Calculated properties

amorphous InGaZnO₄ generated with a cooling rate of 270 K/ps, O atom (neighbours Ga at 1.89 Å (which has 4 O), Zn at 1.95 Å (3 O), Zn at 2.08 Å (4 O), In at 2.20 Å (6 O); 2.5 Å from the defect) at interstitial H (charge 0; as H on metal; nearest metals Zn at 1.7 Å, Zn at 1.9 Å, In at 2.7 Å, Ga at 2.9 Å and Ga at 3.1 Å) | LAK on r2SCAN geometries (remark: a learned potential made the glass; the structure isn't a minimum in HSE06; this form is never the stable one in HSE06) | integrated s spin density within the atom's PAW sphere 0.001 electrons | n_p↑ − n_p↓ within the atomic PAW sphere 0.048 electrons
dried amorphous SiO₂ surface with strained, exposed Si and a free OH density of 1.4 nm⁻², C atom (bonded to 3 H and Si; C-Si 1.85 Å) of intact adsorbed SiMe2(NMe2)2, surface coverage 0.69 nm⁻² | PBEsol ΔSCF on r2SCAN+rVV10 geometries (remark: not checked against measurements; one small patch, and a learned potential made the glass; the surface is metastable, as it has a lower form) | C 1s XPS chemical shift vs. C bonded to 3 H and one Si in gas-phase BDMADMS 1.11 eV